Computed values

Calculations on Ba2Mg5Zn4 (C2/m, No. 12) with DFT-r2SCAN yield an imaginary part of the interband dielectric function at 0.5 eV of 98, an imaginary part of the interband dielectric function at 0.75 eV of 60, an imaginary part of the interband dielectric function at 1 eV of 39, an imaginary part of the interband dielectric function at 1.25 eV of 28, an imaginary part of the interband dielectric function at 1.5 eV of 24 and an imaginary part of the interband dielectric function at 2 eV of 14.
With DFT-r2SCAN, we obtain for Mn2WGe (I4/mmm) an imaginary part of the interband dielectric function at 3 eV of 17 and an imaginary part of the interband dielectric function at 5 eV of 12.